DFT results

## BC₈, two-dimensional crystal, middle pair
RPBE results
remark: doubtful
net spin magnetisation per cell: 0.221 Bohr magnetons
largest local magnetic moment (spin contribution): 0.031 Bohr magnetons

## Fe-Co-Ga compound Fe₂Co₃Ga (P4/mmm), neutral Ga-on-Fe antisite (Ga_Fe), 24-atom cell
PBEsol results
mean outward NN displacement Δr around the defect: 0.028 Å
maximum displacement of a host atom from its unrelaxed position: 0.035 Å

## Mg2CdZn3O6 (P3m1), neutral O vacancy (site 2 of 6), 48-atom cell, from the pure elements
SevenNet-l3i5 (machine-learned potential) results
E_f: 3.9 eV

## La₃FeO₆ (lanthanum iron oxide) (R3)
PBEsol results
Voigt–Reuss–Hill shear modulus: 35.81 GPa
polycrystalline Young's modulus (Hill): 96.95 GPa
elastic constant C11: 221.6 GPa
elastic constant C12: 134.5 GPa